formula; symmetry; system; theory; remark; mean electron mass [electron masses]
InGaS3; Cc; -; DFT (LDA); -; 0.21
ordered Ga0.8Al0.2As; Cm; -; DFT-PBE; -; 0.03
GeBiSbTe4; R3m; -; r²SCAN+rVV10; -; 0.11
B4N3P; Cm; -; DFT-PBEsol; -; 0.35
MgCdSSe; Pmm2; -; DFT-PBEsol; -; 0.16
Hf3ZrS5Se3; Pm; two-dimensional structure, 2 monolayers; r²SCAN+D3(BJ); -; 0.40
Ti2SiGeO8; Immm; -; DFT (r2SCAN); -; 0.75
Na2Li2Ta3NbO12; R3; -; DFT-PBEsol; doubtful; 1.01